1. trigonal CaGaSiH in P3m1, +3% biaxial strain in the (0001) plane, other dimensions held: hybrid DFT (HSE06) theoretical band gap 0.6 eV
2. trigonal InAlN₂ in P3m1: GLLB-SC theoretical band gap 2.0 eV [measured: Al0.5In0.5N (alloy, wurtzite, P63mc): optical gap 2.56 eV (film, sputtered on sapphire, degenerate n-type 10^20-10^21 cm-3, Burstein-Moss shifted)]
3. tetragonal CoRuAl₂ in P4/mmm, 1 + 1 superlattice: DFT (r2SCAN) theoretical band gap 0.0 eV
4. indium nitride (InN), at 5 GPa: DFT (PBEsol) theoretical band gap 0.0 eV [measured: InN (wurtzite, P63mc) at ambient pressure: band gap 0.7 eV (298 K, approximate)]